Computed values

* aluminum nitride (AlN), S_{N}–Sc_{Al}, charge 0, spin 1/2, about Cs symmetry, nucleus: S with 3 Al at 2.19 Å and 1 Sc at 2.39 Å, part of the defect, 2.39 Å from the atom with the most spin: r2SCAN on HSE06 geometries e²Qq/h of ³³S 4.54 MHz, Voronoi atomic spin population ρ 0.079 electrons
* alpha-quartz SiO2 in P3221, P on Si's site next to S on O's site, charge 0, spin 1/2, about C1 symmetry, nucleus: S with 1 Si at 2.06 Å and 1 P at 2.23 Å, part of the defect, 2.23 Å from the atom with the most spin: PBEsol on HSE06 geometries (remark: this charge is never the stable one) e²Qq/h of ³³S 23.3 MHz, Voronoi atomic spin population ρ 0.335 electrons
* 4H-SiC in P63mc, C on Si's site next to S on C's site, 4H polytype, charge +1, spin 1/2, on the hexagonal site of C and the quasi-cubic site of Si, about Cs symmetry, nucleus: S with 3 Si at 2.13 to 2.15 Å, part of the defect, 2.45 Å from the atom with the most spin: HSE06 e²Qq/h of ³³S 15.2 MHz, EFG asymmetry parameter η 0.13, Voronoi atomic spin population ρ 0.042 electrons, s contribution to the site's PAW-sphere spin magnetisation 0.008 electrons, p contribution to the site's PAW-sphere spin magnetisation 0.010 electrons, d contribution to the site's PAW-sphere spin magnetisation 0.006 electrons